In-Ga-O in the amorphous phase (In:Ga at. ratio 1:5), O atom (neighbours Ga at 1.86 Å (which has 4 O), Ga at 1.87 Å (5 O), In at 2.05 Å (5 O); 3.35 Å from the defect) at an O vacancy (charge 0; the missing O was bonded to 1 In and 2 Ga; nearest metals Ga at 1.3 Å, Ga at 1.4 Å, In at 2.6 Å, Ga at 3.3 Å and In at 3.7 Å), smeared by 1 eV, energy axis anchored to the peak position measured for ZnO by r²SCAN with a full core hole (remark: not checked against measurements; a learned potential made the glass) → σ_peak (O K-edge absorption, 1st of 2 peaks) 0.90 Mb, σ_peak (O K-edge, 2nd of 2 peaks) 1.00 Mb
amorphous Ga-Zn oxide (Ga:Zn = 1:5), random atom, defect-free by HSE06 ΔSCF on r²SCAN geometries (remark: not checked against measurements; a learned potential made the glass) → Ga 2p BE shift vs. the defect-free film's Ga mean (average of 14 sites) 0.05 eV, XPS binding-energy shift of Ga 2p from the gallium average in the defect-free film (lowest value among 14 sites) -0.31 eV, Ga 2p BE shift vs. the defect-free film's Ga mean (highest of 14 sites) 0.21 eV, dispersion (1 s.d.) of gallium 2p core-level shifts among 14 sites 0.16 eV, O 1s BE shift vs. the defect-free film's O mean (average of 56 sites) 0.11 eV, XPS binding-energy shift of O 1s from the oxygen average in the defect-free film (lowest value among 56 sites) -0.56 eV